Simulation summary

Q: What does hybrid DFT (HSE06) give for a Ge–Na defect pair (Ge_Si–Na_i) in α-quartz SiO2 (charge 0, spin 1/2, about C1 symmetry, nucleus: Na with 6 O at 2.19 to 2.41 Å, part of the defect, 2.76 Å from the atom with the most spin) (remark: this charge is never the stable one; the isotropic part lacks core polarization)?
A: The principal ²³Na hyperfine value (smallest in size) is 1.41 MHz, the principal ²³Na hyperfine value (middle in size) is 1.56 MHz and the principal ²³Na hyperfine value (largest in size) is 2.76 MHz.